Computed values

r²SCAN gives InZn$_{5}$Sc$_{6}$ (Cmmm) a ΔH$_{f}$ of -0.44 eV/atom. PBEsol predicts that Ca2VO4 (Pbam) (spins ferromagnetic) has a ΔH$_{f}$ of -2.79 eV/atom. RPA@r²SCAN predicts that Zr4AlSiC2 (P-6m2) has a ΔH$_{f}$ of -0.80 eV/atom. r²SCAN gives Pb$_{4}$CdSe$_{5}$ (I4/mmm) a ΔH$_{f}$ of -0.66 eV/atom. rev-vdW-DF2 gives SnSiC3 (R3m) a ΔH$_{f}$ of 0.90 eV/atom. HSE06 predicts that B2 nickel monoaluminide (remark: doubtful: it includes the strain energy of another functional's geometry) has a ΔH$_{f}$ of -0.73 eV/atom. In the lab, it shows a formation enthalpy of -28.1 kcal/mol (298 K). PBEsol gives WMoSe$_{6}$ (P4mm) a ΔH$_{f}$ of 0.20 eV/atom. r²SCAN+rVV10 gives TaHf2S3Se3 (Cm) a ΔH$_{f}$ of -1.47 eV/atom. SCAN predicts that TaBiCa$_{2}$O$_{6}$ (C2/m) has a ΔH$_{f}$ of -2.76 eV/atom. PBEsol gives Al$_{5}$PtCo$_{2}$Ir$_{2}$ (C2/m) a ΔH$_{f}$ of -0.80 eV/atom. r²SCAN gives Cd2SnS2Te (P3m1) a ΔH$_{f}$ of -0.48 eV/atom. r²SCAN gives SrBaHfVO6 (F-43m) a ΔH$_{f}$ of -3.36 eV/atom. MACE-MPA-0 (machine-learned potential) gives Pd3Mg (I4/mmm) a ΔH$_{f}$ of -0.48 eV/atom. MS0 gives In$_{2}$Ga$_{5}$P$_{4}$Sb$_{3}$ (R3m) (remark: doubtful: it includes the strain energy of another functional's geometry) a ΔH$_{f}$ of -0.15 eV/atom. PET-OMAD-S+D3(BJ) (machine-learned potential) gives SnBr$_{2}$I$_{2}$ (C2/c) a ΔH$_{f}$ of -0.81 eV/atom. r²SCAN+rVV10 predicts that Ge$_{2}$SeTe (Pmn2$_{1}$) has a ΔH$_{f}$ of -0.10 eV/atom. r²SCAN predicts that Cu$_{7}$Pt$_{3}$ (Cm) has a ΔH$_{f}$ of -0.09 eV/atom. r²SCAN predicts that Zr$_{2}$PbBaO$_{6}$ (Pmm2) has a ΔH$_{f}$ of -3.20 eV/atom. PBEsol predicts that PbHg4S2Se3 (Imm2) has a ΔH$_{f}$ of -0.18 eV/atom. PBEsol predicts that GaZnAu$_{4}$Ce (P4/nmm) has a ΔH$_{f}$ of -0.48 eV/atom. PET-OMAD-S (machine-learned potential) gives BiSnInCu$_{3}$ (R3) a ΔH$_{f}$ of 0.16 eV/atom. r²SCAN+rVV10 gives PbAl$_{8}$ (I4/mmm) a ΔH$_{f}$ of 0.16 eV/atom. r²SCAN predicts that Zn$_{4}$HgS$_{3}$Se$_{2}$ (Imm2) has a ΔH$_{f}$ of -0.76 eV/atom. HSE06 predicts that Ni$_{2}$Mo$_{3}$W$_{3}$ (P4mm) has a ΔH$_{f}$ of 0.29 eV/atom.